La4O3N [Pm-3m] was studied in r²SCAN, where its La 5d projected DOS at the Fermi level (states/eV per La atom) equals 0.54, its La 4f projected DOS at the Fermi level (states/eV per La atom) equals 0.14, its O 2p projected DOS at the Fermi level (states/eV per O atom) equals 0.041 and its N 2p projected DOS at the Fermi level (states/eV per N atom) equals 0.075.

Within r²SCAN, monoclinic La5Pd2Au5 [C2/m] is found to have a La 5d projected DOS at the Fermi level (states/eV per La atom) of 0.86, a La 4f projected DOS at the Fermi level (states/eV per La atom) of 0.096, a Pd 4d projected DOS at the Fermi level (states/eV per Pd atom) of 0.10 and an Au 5d projected DOS at the Fermi level (states/eV per Au atom) of 0.053.

Within r²SCAN, orthorhombic Zr3RhAl3 [Cmcm] is found to have a Zr 4d projected DOS at the Fermi level (states/eV per Zr atom) of 0.99, a Rh 4d projected DOS at the Fermi level (states/eV per Rh atom) of 0.47 and an Al 3p projected DOS at the Fermi level (states/eV per Al atom) of 0.24.

Within r²SCAN, monoclinic Zr4NiCuP2 [Pm] is found to have a Zr 4d projected DOS at the Fermi level (states/eV per Zr atom) of 0.96, a Ni 3d projected DOS at the Fermi level (states/eV per Ni atom) of 0.53, a Cu 3d projected DOS at the Fermi level (states/eV per Cu atom) of 0.17 and a P 3p projected DOS at the Fermi level (states/eV per P atom) of 0.077.

Within r²SCAN, monoclinic BaCr5S8 [C2/m] is found to have a Ba 5d projected DOS at the Fermi level (states/eV per Ba atom) of 0.19, a Cr 3d projected DOS at the Fermi level (states/eV per Cr atom) of 0.98 and a S 3p projected DOS at the Fermi level (states/eV per S atom) of 0.26.

Ru6AlSi5 [Immm] was studied in r²SCAN, where its Ru 4d projected DOS at the Fermi level (states/eV per Ru atom) equals 0.16, its Al 3p projected DOS at the Fermi level (states/eV per Al atom) equals 0.069 and its Si 3p projected DOS at the Fermi level (states/eV per Si atom) equals 0.069.

Within r²SCAN, orthorhombic CaYRh6B4 [Pmmm] is found to have a Ca 3d projected DOS at the Fermi level (states/eV per Ca atom) of 0.25, an Y 4d projected DOS at the Fermi level (states/eV per Y atom) of 0.84, a Rh 4d projected DOS at the Fermi level (states/eV per Rh atom) of 0.34 and a B 2p projected DOS at the Fermi level (states/eV per B atom) of 0.19.

tetragonal CaZnGaAl2 [I4mm] was studied in r²SCAN, where its Ca 3d projected DOS at the Fermi level (states/eV per Ca atom) equals 0.23, its Zn 3d projected DOS at the Fermi level (states/eV per Zn atom) equals 0.008, its Ga 4s projected DOS at the Fermi level (states/eV per Ga atom) equals 0.009, its Ga 4p projected DOS at the Fermi level (states/eV per Ga atom) equals 0.17 and its Al 3p projected DOS at the Fermi level (states/eV per Al atom) equals 0.16.

Within r²SCAN, tetragonal ZrZn2Ga [P4/mmm] is found to have a Zr 4d projected DOS at the Fermi level (states/eV per Zr atom) of 0.79, a Zn 3d projected DOS at the Fermi level (states/eV per Zn atom) of 0.010, a Ga 4s projected DOS at the Fermi level (states/eV per Ga atom) of 0.004 and a Ga 4p projected DOS at the Fermi level (states/eV per Ga atom) of 0.15.

orthorhombic Nb6W5Mn [Immm] was studied in r²SCAN, where its Nb 4d projected DOS at the Fermi level (states/eV per Nb atom) equals 0.44, its W 5d projected DOS at the Fermi level (states/eV per W atom) equals 0.42 and its Mn 3d projected DOS at the Fermi level (states/eV per Mn atom) equals 0.91.

Within r²SCAN, cubic LaMgZn2 [Fm-3m] is found to have a La 5d projected DOS at the Fermi level (states/eV per La atom) of 0.70, a La 4f projected DOS at the Fermi level (states/eV per La atom) of 0.13 and a Zn 3d projected DOS at the Fermi level (states/eV per Zn atom) of 0.007.

orthorhombic MgRuGa2 [Cmcm] was studied in r²SCAN, where its Ru 4d projected DOS at the Fermi level (states/eV per Ru atom) equals 0.37, its Ga 4s projected DOS at the Fermi level (states/eV per Ga atom) equals 0.023 and its Ga 4p projected DOS at the Fermi level (states/eV per Ga atom) equals 0.29.

Within r²SCAN, orthorhombic Sr3Ca3Zn4 [Amm2] is found to have a Sr 4d projected DOS at the Fermi level (states/eV per Sr atom) of 1.05, a Ca 3d projected DOS at the Fermi level (states/eV per Ca atom) of 0.71 and a Zn 3d projected DOS at the Fermi level (states/eV per Zn atom) of 0.005.

monoclinic RuPd2Pt8 [C2/m] was studied in r²SCAN, where its Ru 4d projected DOS at the Fermi level (states/eV per Ru atom) equals 1.52, its Pd 4d projected DOS at the Fermi level (states/eV per Pd atom) equals 1.01 and its Pt 5d projected DOS at the Fermi level (states/eV per Pt atom) equals 1.17.

Within r²SCAN, Hf6MnSb2 [P-62m] is found to have a Hf 5d projected DOS at the Fermi level (states/eV per Hf atom) of 0.48, a Mn 3d projected DOS at the Fermi level (states/eV per Mn atom) of 0.49, a Sb 5s projected DOS at the Fermi level (states/eV per Sb atom) of 0.004 and a Sb 5p projected DOS at the Fermi level (states/eV per Sb atom) of 0.042.

trigonal Ca3Ag2Ge [P-3m1] was studied in r²SCAN, where its Ca 3d projected DOS at the Fermi level (states/eV per Ca atom) equals 0.31, its Ag 4d projected DOS at the Fermi level (states/eV per Ag atom) equals 0.022, its Ge 4s projected DOS at the Fermi level (states/eV per Ge atom) equals 0.032 and its Ge 4p projected DOS at the Fermi level (states/eV per Ge atom) equals 0.23.